## monoclinic Al1 Co2 Ni1 (P2_1/m)
PET-OMat-S (machine-learned potential) results
volume: 11.5 Å³ per atom

## tetragonal Fe1 Ni6 Pt1 (P4/mmm), -0.75% uniaxial strain along [001]
DFT (PBE) results
volume: 11.6 Å³ per atom